Calculated properties

CrI2 (chromium iodide), 2D slab
functional: revPBE
maximum site-projected spin moment: 3.394 μ_B

ClINi, 2D slab
functional: HSE03
maximum site-projected spin moment: 1.529 μ_B